First-principles data

1. wurtzite GaAs [P63mc, #186], +1.5% biaxial strain in the (11-20) plane: rMGGAC (remark: doubtful: the run may have ended in a false, metastable or unconverged electronic or spin state) theoretical lowest direct bandgap 2.064 eV; vs lab value: unstrained GaAs (sphalerite, F-43m): band gap 1.42 eV (298 K)
2. Rb2CaCl2I2 [I4/mmm, #139], +2% biaxial strain in the (001) plane, other dimensions held: DFT-PBEsol (remark: without LO-TO splitting) ω_max(Γ) 239 cm^-1
3. BaSrFe2O6 [Fm-3m, #225]: r2SCAN+SOC net magnetization 0.80 μB/atom
4. CaYCu2Ge2 [P-3m1]: DFT-PBEsol theoretical bandgap energy 0.00 eV